Computed values

gaseous SbCl3(thf), name: trichloro(tetrahydrofuran)antimony by ωB97M-V without VV10//ωB97X-D3(BJ) (remark: not checked against measurements) => isotropic static electronic polarizability 20.2 Å^3
InP(10-10) (space group P63mc), wurtzite phase, slab thickness 18.0 Å, optimized in a 1×1 cell, interplanar distance 2.41 Å at the cut, each surface terminated by In and P, In site at a depth of 1.33 Å from the outermost atom by r²SCAN => out-of-plane displacement Δz from the bulk site (positive outward) 0.11 Å, lateral atomic relaxation from the bulk-truncated position 0.06 Å, QTAIM atomic charge 0.94 e, minimum In-P distance 2.556 Å
InGaZnO4:I (R3m, 2.78% substitution on the O site, [I] = 1.4×10²¹ cm⁻³), Ga and Zn on distinct layers, neutral supercell dopants, site coordinated by 1 Ga + 3 Zn, host r2SCAN lattice constants, SOC neglected by r²SCAN (remark: the same calculation in HSE06 missed its lab check) => c-axis optical effective mass of the undoped host at the same electron density in the rigid-band approximation 0.519 m_e, conductivity effective mass perpendicular to c (pristine host, rigid-band model, same electron density) 0.444 m_e
β-Ga2O3 (space group C2/m) doped with 1.6×10²¹ cm⁻³ Bi (4.17% substitution on the Ga sublattice), r2SCAN cell dimensions of the dopant-free crystal, periodic neutral dopants on 6-coordinate sites with O ligands, local point group m, spin-orbit effects excluded by LAK on r2SCAN geometries (remark: not checked against measurements) => theoretical VBM-referenced mean energy of the in-gap impurity band (IB) 1.38 eV, theoretical energy of the in-gap impurity band bottom with respect to the valence band edge 1.15 eV, theoretical in-gap impurity band maximum above the valence band edge 1.44 eV, electron occupancy of the impurity band in the bandgap 100 %, in-gap IB weight on Bi 28 %, projection of the in-gap impurity band onto the atoms adjacent to Bi 59 %